Computed values

Calculations on an O atom (bonded to 1 In, 1 Ga and 1 Zn at 1.83 to 2.12 Å) in non-crystalline InGaZnO₄ (defect-free quenched configuration #1) with r2SCAN with semicore states (remark: such values missed their lab check; a learned potential made the glass) yield a ¹⁷O C_Q of 5.00 MHz.